Computed values

BaPbNb2N2O4 (space group I4mm); RPA@r²SCAN (remark: doubtful: the cell and its end members may not have kept one structure); ΔE_mix vs. I4cm PbNbNO₂ and I4cm BaNbNO₂: 0.494 meV/atom